We ran r²SCAN+rVV10 on the reaction Ru(C6H6)(chd) → C12H13Ru* + H* (by C-H scission; Ru(C6H6)(chd) = (benzene)(1,3-cyclohexadiene)ruthenium) at a full inhibitor layer of aniline (bound by aniline → C6H6N* + ½ H2; 1.9 per nm²), less one molecule per cell, on clean Ru(0001) surface (1.57 nm² supercell) (remark: not checked against measurements; an unconfirmed saddle) and found that its transition-state energy (relative to the separated reactants) is -2.42 eV, its activation barrier (from the adsorbed state) is 0.48 eV and its shift of the transition-state energy by the inhibitor (inhibited less uninhibited surface, each at its best site) is 0.70 eV.
When the reaction O-H* + HfCp(OMe)3 → O-Hf(C5H5)(OMe)2* + MeOH (HfCp(OMe)3 = (cyclopentadienyl)trimethoxohafnium) at a full inhibitor layer of (dimethylamino)trimethylsilane (bound by SiMe3(NMe2) + H* → SiC3H9* + C2H7N; 2.8 per nm²), less one molecule per cell, on amorphous SiO2 with 4.1 OH/nm² (1.45 nm² supercell) is calculated with optB88-vdW//r²SCAN+rVV10 (remark: not checked against measurements; one patch of a glass that a learned potential made; the slab has a lower form), the transition-state energy (relative to the separated reactants) is -0.82 eV, the activation barrier (from the adsorbed state) is 0.16 eV, the shift of the transition-state energy by the inhibitor (inhibited less uninhibited surface, each at its best site) is 0.45 eV, the reaction energy (from the separated reactants to the adsorbed products) is -1.36 eV and the reaction energy (from the separated reactants to the separated products) is -0.73 eV.